[PBE] Ag4Ir3Pt (P-6m2) (remark: doubtful): mixing energy relative to IrAg and PtAg in the P-6m2 structure = 12.66 meV atom⁻¹